Formula, Symmetry, Method, Remark, Energy of mixing from TiCrAl6 and TiCrGa6 in the P4/mmm structure [meV/atom]
orthorhombic Ti2Cr2AlGa11, No. 42, DFT-r2SCAN, doubtful: it includes the strain energy of another functional's geometry, -5.391
Ti2Cr2Al7Ga5, I-42m, DFT-PBEsol, doubtful, -11.42